According to HSE06 on r2SCAN geometries, an O atom (neighbours Ga at 1.89 Å (which has 3 O), Ga at 1.96 Å (4 O), Ga at 2.06 Å (4 O), Zn at 2.19 Å (5 O); 5.29 Å from the defect) at an O vacancy holding one H (charge 0; as H on metal; the missing O was bonded to 2 Ga and 2 Zn; nearest metals Zn at 1.8 Å, Ga at 1.9 Å, Zn at 2.2 Å, Ga at 2.3 Å and Ga at 3.2 Å) in Ga-Zn-O in the amorphous phase (Ga:Zn at. ratio 5:1) (remark: a learned potential made the glass; this form is never the stable one in HSE06) has a s contribution to the local spin moment in the PAW sphere of 0.006 electrons and a spin-up minus spin-down p occupancy of the atom's PAW sphere of 0.064 electrons.
According to LAK on r2SCAN geometries, an O atom (bonded to 3 In; 2.91 Å from the defect) at an O vacancy holding one H (charge -1; as H on metal; the missing O was bonded to 3 In; nearest metals In at 1.5 Å, In at 2.1 Å, In at 2.4 Å, Zn at 2.4 Å and In at 3.6 Å) in In-Zn-O in the amorphous phase (In:Zn at. ratio 2:1) (remark: such values missed their lab check; a learned potential made the glass; it may ionize in a larger cell; metals trap two of the electrons, and in HSE06 such forms are almost never as stable as charge +1; includes a lasting rearrangement of the glass) has an oxygen-17 quadrupolar coupling C_Q of 4.99 MHz.